First-principles data

Task: estimate the PBEsol result for the LaCu2 (11-20) surface (space group P6/mmm) (8.6-Å-thick slab).
Answer: mean distance to the nearest neighbour 2.623 Å, distance between the film's outermost nuclei 6.292 Å and shortest distance between two atoms 2.424 Å

Q: What does PBE give for the Fe2Co3 (001) surface (space group I4/mmm) (21.3-Å-thick slab)?
A: The mean distance to the nearest neighbour is 2.419 Å, the distance between the film's outermost nuclei is 19.67 Å and the shortest distance between two atoms is 2.370 Å.

Task: estimate the PBEsol result for the In3PAsSb (11-20) surface (space group P3m1) (8.7-Å-thick slab).
Answer: mean distance to the nearest neighbour 2.604 Å, distance between the film's outermost nuclei 7.672 Å and shortest distance between two atoms 2.517 Å

Task: estimate the rev-vdW-DF2 result for a 2D sheet of BP (space group P6_3/mmc) (2L).
Answer: mean distance to the nearest neighbour 1.853 Å, height between the outermost atoms 3.578 Å and mean spacing of the layers 3.576 Å

Task: estimate the PBEsol result for the (10-10) surface of InAlO3 (space group P63/mmc) (11.3 Å film).
Answer: mean distance to the nearest neighbour 1.917 Å, distance between the film's outermost nuclei 10.54 Å and shortest distance between two atoms 1.758 Å

Task: estimate the r2SCAN result for the Ta2NbSi6 (001) surface (space group C222) (6.6-Å-thick slab).
Answer: mean distance to the nearest neighbour 2.600 Å, distance between the film's outermost nuclei 4.547 Å and shortest distance between two atoms 2.548 Å

Task: estimate the r2SCAN result for the TaAs2 (100) surface (space group C2/m) (12.2-Å-thick slab).
Answer: mean distance to the nearest neighbour 2.607 Å, distance between the film's outermost nuclei 10.81 Å and shortest distance between two atoms 2.502 Å

Q: What does LDA give for a (110) film of SiO2 (about 12 Å thick, with Se for the outermost O)?
A: The mean distance to the nearest neighbour is 1.646 Å, the height between the outermost atoms is 12.89 Å and the distance from a replaced site to the nearest atom of the rest of the film is 2.069 Å.